First-principles data

Ag2Cl6MnPd (space group #146) by r²SCAN+U shifted to the HSE06 gap => long-wavelength refractive index 2.17, optical dielectric constant 4.69, optical constant n at 589 nm 2.45, long-wavelength Δn 0.052, refractive-index anisotropy at 589 nm 0.097, E_onset (direct absorption, α = 1/μm) 2.34 eV
V3SeBr7 (space group Cm) by r²SCAN+U+rVV10 shifted to the HSE06 gap => long-wavelength refractive index 2.29, optical dielectric constant 5.22, optical constant n at 589 nm 2.77, long-wavelength Δn 0.246, refractive-index anisotropy at 589 nm 0.649, E_onset (direct absorption, α = 1/μm) 2.08 eV
AlBrS (space group #29) by r²SCAN+rVV10 shifted to the HSE06 gap => long-wavelength refractive index 1.96, optical dielectric constant 3.82, optical constant n at 589 nm 2.00, long-wavelength Δn 0.022, refractive-index anisotropy at 589 nm 0.026, νd 28
C18H20N6O10 (space group #5) by r²SCAN+rVV10 shifted to the HSE06 gap => long-wavelength refractive index 1.88, optical dielectric constant 3.54, optical constant n at 589 nm 2.03, long-wavelength Δn 0.549, refractive-index anisotropy at 589 nm 0.800, E_onset (direct absorption, α = 1/μm) 3.05 eV
MnPdS4 (space group #74) by r²SCAN shifted to the HSE06 gap => long-wavelength refractive index 3.90, optical dielectric constant 15.2, optical constant n at 589 nm 4.55, long-wavelength Δn 0.052, refractive-index anisotropy at 589 nm 0.033, E_onset (direct absorption, α = 1/μm) 1.20 eV
Ra2CrUO6 (space group Fm-3m) by r²SCAN+U shifted to the HSE06 gap => long-wavelength refractive index 2.14, optical dielectric constant 4.58, optical constant n at 589 nm 2.19, νd 29, E_onset (direct absorption, α = 1/μm) 4.40 eV, calculated offset of the absorption onset above the band gap 0.51 eV
BaMnSe2 (space group #14) by r²SCAN+rVV10 shifted to the HSE06 gap => long-wavelength refractive index 2.25, optical dielectric constant 5.07, optical constant n at 589 nm 2.38, long-wavelength Δn 0.074, refractive-index anisotropy at 589 nm 0.091, νd 12
double perovskite Ba2CaMoO6 by r²SCAN shifted to the HSE06 gap => long-wavelength refractive index 2.14, optical dielectric constant 4.58, optical constant n at 589 nm 2.22, νd 19, E_onset (direct absorption, α = 1/μm) 3.87 eV, calculated offset of the absorption onset above the band gap 0.41 eV
Ac3Be2CrO8 (space group P-3m1) by r²SCAN+U shifted to the HSE06 gap => long-wavelength refractive index 2.00, optical dielectric constant 4.01, optical constant n at 589 nm 2.03, long-wavelength Δn 0.046, refractive-index anisotropy at 589 nm 0.048, νd 48
Br3ClI3Nb3S (space group #156) by r²SCAN+rVV10 shifted to the HSE06 gap => long-wavelength refractive index 2.80, optical dielectric constant 7.84, optical constant n at 589 nm 2.78, long-wavelength Δn 0.490, refractive-index anisotropy at 589 nm 0.409, E_onset (direct absorption, α = 1/μm) 1.51 eV
spinel mercury chromite by r²SCAN+U shifted to the HSE06 gap => long-wavelength refractive index 2.27, optical dielectric constant 5.17, optical constant n at 589 nm 2.39, E_onset (direct absorption, α = 1/μm) 3.11 eV, calculated offset of the absorption onset above the band gap 0.69 eV, E_onset (direct absorption, α = 10/μm) 3.39 eV
GePdSe3 (space group #12) by r²SCAN+rVV10 shifted to the HSE06 gap => long-wavelength refractive index 3.04, optical dielectric constant 9.23, optical constant n at 589 nm 3.75, long-wavelength Δn 0.482, refractive-index anisotropy at 589 nm 0.858, E_onset (direct absorption, α = 1/μm) 1.86 eV